Computed values

r2SCAN on r2SCAN+rVV10 geometries predicts that a surface Ge atom (bonded to S and 3 Ge; 2.1 Å below the surface's top heavy atom; one of 4 alike) of Ge(100)-(2×1), with one SH and one H on each dimer, and every SH on the same side of the row has an atoms-in-molecules (AIM) charge on Ge in the ground state of 0.36 e, a Bader charge of Ge with the core hole (hole charge included) of 0.04 e and a full span of initial-state Ge 3d5/2 XPS shifts within the set of like atoms (highest − lowest) of 0.08 eV.